- monoclinic HgGa2Se2 (C2/m), (010) face, 3.7-Å-thick slab: HSE06 hybrid DFT electron affinity (EA) 3.54 eV
- orthorhombic Ba2AuSe (Pmmn): HSEsol calculated E_g 0.00 eV
- Au3Ag7In2 (P2/m), Cd substituting for In, 1 in 4: HSE06 hybrid DFT substitutional energy 0.12 eV
- monoclinic Sc6InS4 (P21/m), neutral v_Sc center (3-fold site), supercell of 44 atoms: r2SCAN meta-GGA average DOS within approximately ±0.4 eV of the Fermi level 0.544 states/eV per atom
- Zr4NiP (P4/mcc), Pt substituting for Ni, 25% Pt: HSE06 hybrid DFT average DOS within approximately ±0.4 eV of the Fermi level 0.643 states/eV per atom
- LaOBr, (101) film, about 14 Å thick: DFT (PBEsol) lattice constant a 4.116 angstrom, cell length b 8.421 angstrom, mean nearest-neighbour (NN) spacing 2.603 angstrom, out-of-plane distance between the outermost atoms 13.19 angstrom
- orthorhombic AgInBi (Immm), (001) face, 11.7-Å-thick slab: r2SCAN+D4 WF 4.29 eV
- HfMoZr4N6 (Pm): DFT (PBEsol) (remark: doubtful: the cell and its end members may not have kept one structure) alloy formation enthalpy from the P21/m parent compounds HfZr2N3 and MoZr2N3 1.637 meV per atom